Simulation summary

We ran B3LYP-D4/C-PCM with no outer waters on aqueous-phase [Pd(NO₃)(H₂O)₃]+ (square planar, singlet, ligand bound by 1 O; ligand, in any protonation state: nitrate) and found that its Pd–O(ligand) bond length is 2.009 angstrom, its minimum Pd–O(H2O) bond distance is 2.044 angstrom and its longest Pd–water bond distance is 2.053 angstrom.